## AsSe2 [C2]
HSE06 results
theoretical electronic band gap: 1.63 eV

## TiIrF5 [P-3m1]
r2SCAN+U results
theoretical electronic band gap: 0.57 eV

## Al3 O5 [Immm, no. 71]
r2SCAN results
theoretical electronic band gap: 1.02 eV

## CsFeMoO5 [Pnma]
HSE06 results
theoretical electronic band gap: 4.16 eV

## B1 Ir6 Sc1 Sn1 [F-43m, no. 216]
HSE06 results
theoretical electronic band gap: 0.00 eV

## gamma-GeSi2N4
HSE06 results
theoretical electronic band gap: 4.71 eV

## B2 O6 Si1 Sr1 [P1, no. 1]
r2SCAN results
theoretical electronic band gap: 6.19 eV

## Bi1 Cu8 [P-3, no. 147]
r2SCAN results
theoretical electronic band gap: 0.00 eV

## CoGaNbO6 [P212121]
r2SCAN+U results
theoretical electronic band gap: 1.74 eV

## Ca2 F12 Li2 Nd1 Y1 [P3, no. 143]
r2SCAN0 results
remark: 4f levels left out
theoretical electronic band gap: 11.72 eV

## Fe1 Ga1 Mg1 [Pbcm, no. 57]
r2SCAN results
theoretical electronic band gap: 0.00 eV

## Bi2 La1 O6 Sc1 [P1, no. 1]
r2SCAN+rVV10 results
theoretical electronic band gap: 2.78 eV